First-principles data

| Formula | Symmetry | Case | Method | Remark | Result |
|---|---|---|---|---|---|
| Sc-P co-doped Pbcn HfO$_2$ (6.25 cat.% Sc, 6.25 cat.% P) | - | stress-free, Hf$_{28}$Sc$_2$P$_2$O$_{64}$ SQS supercell, one configuration | HSE06 on r²SCAN+rVV10 geometries | not checked against measurements | relative energy with respect to the ferroelectric Pca2_1 phase 12.8 meV per formula unit |
| molybdenum | Im$\bar{3}$m, no. 229 | decohesion at a (100) layer of lithium atoms substituting for molybdenum, lithium sheet concentration 2.52/nm², equivalent to 1 in every 4 primitive planar cells, neutral supercell, split at an interlayer distance of 1.58 Å | DFT-r2SCAN | this method missed its lab check; r2SCAN probably overstates the clean faces' magnetism | relaxed ΔW$_{sep}$ per Li atom (bulk-to-surface E$_{seg}$, negative if embrittling) -2.56 eV; relative change in relaxed cleavage energy compared with the pristine crystal -15.2 % |
| the reaction Zn(C2H5)2* → Zn(C2H5)* + C2H5* on Ir(111) precovered with 3.1 acac per nm² | - | 1.61 nm² cell, acac: acetylacetonate | harmonic transition-state theory on optB88-vdW//rev-vdW-DF2 | the same calculation in rev-vdW-DF2 missed its lab check on clean surfaces' barriers; the layer has a lower arrangement that the search missed; the layer rearranges into a higher form than its reference, and a lower one may exist; the search may have missed a lower arrangement of the layer; getting through the layer probably has a higher barrier; may be too fast, as any rise to the separated fragments isn't counted | decadic logarithm of the reactive sticking coefficient at 300 °C in the absence of blocking by the layer -6.8 |
| monoclinic-phase Hf$_{0.5}$Zr$_{0.5}$O$_2$ (P21/c) with 6.25% of anion sites occupied by Se | - | stress-free, Hf$_{16}$Zr$_{16}$O$_{60}$Se$_4$ SQS supercell, one configuration | HSE06 on r²SCAN+rVV10 geometries | not checked against measurements | theoretical bandgap (counting any defect levels) 2.74 eV |
| bare α-Al$_2$O$_3$ (0001) substrate | - | C atom (bonded to 3 H and Al, and to Al of the surface) of intact adsorbed AlMeCl2, adsorption density 0.73 nm⁻² | r²SCAN ΔSCF on r²SCAN+rVV10 geometries | not checked against measurements | core-level C 1s binding-energy shift (relative to C bonded to 3 H and Al in gaseous AlMeCl2) -0.81 eV; initial-state part of the C 1s shift (relative to C bonded to 3 H and Al in gaseous AlMeCl2) 0.21 eV; final-state (screening) part of the C 1s shift (relative to C bonded to 3 H and Al in gaseous AlMeCl2) -1.02 eV |
| bare, unpassivated (001) surface of the C54 polymorph of TiSi$_2$ | - | surface Ti atom (bonded to H and 7 Si, and to Si of the adsorbate; 0.1 Å above the adsorbate-free surface's top heavy atom) beside intact adsorbed SiH3Cl, adsorption density 0.64 nm⁻² | RPBE ΔSCF on r²SCAN+rVV10 geometries | its lab check passed, but had no case like this; the thin slab distorts; the surface is metastable, as it has a lower form; its calibration, in a metal, may not carry over; at best metastable, as a reacted form is lower | E$_B$(Ti 2p3/2) (E$_F$ = 0, calibrated to one experimental line) 453.88 eV |
| IGZO | R3m, no. 160 | Ir substitutional on In, ordered structure, neutral charge state, defect concentration 1×10²⁰ cm⁻³ | PBEsol (partly with r²SCAN force constants) + T-matrix and Boltzmann transport | the same calculation in r2SCAN missed its lab check; the real, disordered material conducts heat much less well | ⟨τ$_{ph}$-def⁻¹⟩ at 0.5 THz (IFC perturbation only) 0.0068 ns⁻¹; ⟨τ$_{ph}$-def⁻¹⟩ at 1 THz (IFC perturbation only) 0.098 ns⁻¹; ⟨τ$_{ph}$-def⁻¹⟩ at 1.5 THz (IFC perturbation only) 0.51 ns⁻¹; ⟨τ$_{ph}$-def⁻¹⟩ at 2 THz (IFC perturbation only) 1.6 ns⁻¹; ⟨τ$_{ph}$-def⁻¹⟩ at 3 THz (IFC perturbation only) 20 ns⁻¹; ⟨τ$_{ph}$-def⁻¹⟩ at 4 THz (IFC perturbation only) 38 ns⁻¹ |
| reaction RuCp2* → Ru(cyclo[CCHCHCHCH])(Cp)* + H* on Ru(10-15) precovered with 8.9 O per nm² | - | 1.69 nm² of surface per periodic cell | harmonic transition-state theory on RPBE//rev-vdW-DF2 | the layer has a lower arrangement that the search missed; the layer rearranges into a higher form than its reference, and a lower one may exist; the search may have missed a lower arrangement of the layer; may be too fast, as any rise to the separated fragments isn't counted | decadic logarithm of the reactive sticking coefficient at 300 °C in the absence of blocking by the layer -20.3 |